PBEsol gives In5PSb4 in R3m an elastic stiffness coefficient c33 of 85.61 GPa, an elastic stiffness coefficient c44 of 19.23 GPa, a ν (Hill average) of 0.298, an empirical-model Hv of 3.228 GPa, a polycrystalline longitudinal sound velocity of 3.661 km s⁻¹ and a polycrystalline shear wave velocity of 1.963 km s⁻¹.

PBEsol predicts that rhombohedral Nb3Mo3AgAl in R3 has an elastic stiffness coefficient c33 of 286.5 GPa, an elastic stiffness coefficient c44 of 102.3 GPa, a ν (Hill average) of 0.330, a polycrystalline longitudinal sound velocity of 5.875 km s⁻¹, a polycrystalline shear wave velocity of 2.962 km s⁻¹ and an elastic Debye temperature θD of 391.1 K.

LDA predicts that triclinic CsHgBiBr3Cl3 in P1 (remark: doubtful: it includes the strain energy of another functional's geometry) has an E_form of -1.20 eV atom⁻¹.

HSE06+D3 gives BiSeBr in P21/m (+3.38% shear strain between [010] and [100]) a wavenumber of the lowest-lying optical phonon at the Brillouin zone centre (negative if imaginary) of 31.65 1/cm.